Formula	Symmetry	System	Method	Remark	Isotropic ⁶⁹Ga hyperfine coupling a [MHz]	Axial ⁶⁹Ga hyperfine coupling b (A∥ = a + 2b) [MHz]
wurtzite GaN	P63mc	As on N's site next to interstitial F, charge 0, spin 1/2, about Cs symmetry, nucleus: Ga with 4 N at 1.93 to 1.95 Å, 4.5 Å from the atom with the most spin, mean of 2 alike	r²SCAN on HSE06 geometries	this charge is never the stable one; rough, as it's sensitive to the k-mesh; the isotropic part lacks core polarization; in a test radical the isotropic part was over 25% off the all-electron value	-10.1	2.13
β-Ga2O3	#12	gallium-site lithium, charge +1, spin 3/2, on the Ga site with 4 O at a mean 1.84 Å, about Cs symmetry, nucleus: Ga with 6 O at 1.93 to 2.06 Å, 2.03 Å from the atom with the most spin, mean of 2 alike	r²SCAN on HSE06 geometries	the ground state is unsure; the isotropic part lacks core polarization; in a test radical the isotropic part was over 25% off the all-electron value	-22.5	-0.32